Computed values

Compound, Space group, Case, Functional, Remark, Result
monoclinic HfO2, P21/c, "Lu on Hf's site next to S on O's site, charge 0, spin 1/2, on the O site with 3 Hf at a mean 2.08 Å, about C1 symmetry", DFT-HSE06, this charge is never the stable one, total hafnium spin population 0.00 electrons; total lutetium spin population 0.02 electrons; total oxygen spin population 0.42 electrons; total sulfur spin population 0.56 electrons
HZO, Pc, "nearest-neighbor Sc_Hf–V_O pair, polar orthorhombic phase, Hf and Zr in alternate (001) planes, charge 0, spin 1/2, on the O site with 2 Hf and 1 Zr at a mean 2.11 Å, about C1 symmetry", PBEsol on HSE06 geometries, -, total hafnium spin population 0.16 electrons; total oxygen spin population 0.35 electrons; total scandium spin population 0.19 electrons; total zirconium spin population 0.29 electrons